Calculations on the reaction O-SiMe2(NMe2)* + H2O → O-SiMe(NMe2)(OH)* + CH4 (co-reactant's ligand exchange; following O-H* + SiMe2(NMe2)2 → O-SiMe2(NMe2)* + HNMe2; the grafted Si is bonded to one O of the surface) on low-cristobalite SiO₂(101) with 4.9 single silanol groups per square nanometre (periodic surface cell, 1.63 nm²) with r2SCAN+rVV10 yield a zero-point correction to the activation barrier (from the adsorbed state) of -0.10 eV, a zero-point correction to the transition-state energy (relative to the separated reactants) of 0.01 eV, a zero-point correction to the adsorption energy before reaction of 0.11 eV and a zero-point correction to the reaction energy (from the separated reactants to the separated products) of 0.07 eV.
Calculations on the etch step (*Si)(*SiH)2SiH + H2O(g) → (*Si)(*SiH)2Si(OH) + H2(g) (H2O replacing H) on (110)-oriented silicon in which every top surface atom carries one H atom (supercell cross-section 1.25 nm²) with r2SCAN+rVV10 yield a zero-point correction to the activation barrier (from the adsorbed state) of -0.06 eV, a zero-point correction to the transition-state energy (relative to the separated reactants) of -0.04 eV, a zero-point correction to the adsorption energy before reaction of 0.02 eV and a zero-point correction to the reaction energy (from the separated reactants to the separated products) of -0.14 eV.
With r2SCAN+rVV10, we obtain for the reaction SiH2Cl2(g) → SiH2Cl* + Cl* (dissociative adsorption) at the two atoms of one dimer (bare Si and bare Si) on (001)-(2×1) surface of Si₀.₅Ge₀.₅, hydrogen-terminated away from the reaction site (periodic surface cell, 2.46 nm²) (remark: one random arrangement of the alloy) a zero-point correction to the activation barrier (from the adsorbed state) of -0.01 eV, a zero-point correction to the transition-state energy (relative to the separated reactants) of 0.00 eV, a zero-point correction to the adsorption energy before reaction of 0.01 eV and a zero-point correction to the reaction energy (from the separated reactants to the product) of 0.02 eV.
With r2SCAN+rVV10, we obtain for the reaction O-SiMe3* + H2O → O-H* + SiMe3(OH) (inhibitor's displacement; following O-H* + SiMe3(NMe2) → O-SiMe3* + HNMe2; the grafted Si is bonded to one O of the surface) on α-phase Al₂O₃(0001) surface after hydroxylation, with an areal density of bridging OH of 15.3 nm⁻² (periodic surface cell, 1.37 nm²) (remark: other bonds change too; the saddle covers only part of the step) a zero-point correction to the activation barrier (from the adsorbed state) of -0.06 eV and a zero-point correction to the transition-state energy (relative to the separated reactants) of 0.04 eV.